Simulation summary

PBE run on NbVN₂ (space group Pmm2), chromium substituting for vanadium, substitution level 1/8 (remark: doubtful) finished: a = 2.772 Å, cell parameter along the b axis = 2.865 Å, c-axis lattice parameter = 4.935 Å, average of the 6 shortest interatomic distances from the doping site = 2.117 Å, change in average atomic volume = -0.337 %